Compound	Symmetry	System	Functional	Remark	E_f [eV]
Mg8Pt2Bi3	Cmmm	neutral missing bismuth atom (V_Bi) (11-fold site), 26-atom cell, chemical potentials of the pure elements	PBEsol	-	1.24
Hf4MoC3N2	R-3m	neutral missing hafnium atom (V_Hf) (site 1 of 2), 30-atom cell, chemical potentials of the pure elements	PET-OMat-S (machine-learned potential)	-	5.02
La5Pb3S	P63/mcm	neutral missing lead atom (V_Pb), 36-atom cell, chemical potentials of the pure elements	PET-OMat-S (machine-learned potential)	-	2.46
TiSnS4	P3m1	neutral antisite sulfur on the tin sublattice (S_Sn) (site 2 of 2), 36-atom cell, chemical potentials of the pure elements	rev-vdW-DF2	-	2.26
BaCuCrTe3	P21/m	neutral Ba vacancy, 24-atom cell, from the pure elements	BEEF-vdW	doubtful: it includes the strain energy of another functional's geometry	3.63
Ta7Mo	P2/m	neutral Mo-on-Ta antisite (site 2 of 4), 32-atom cell, Ta-rich	r2SCAN+SOC	doubtful: it includes the strain energy of another functional's geometry	-0.03
LiSr3Ru2O9	P-3	neutral missing strontium atom (V_Sr) (site 1 of 2), 45-atom cell, chemical potentials of the pure elements	r2SCAN	-	7.38
CrCo4	C2/m	neutral missing cobalt atom (V_Co), supercell of 30 atoms, under cobalt-rich conditions	MACE-MPA-0 (machine-learned potential)	-	1.92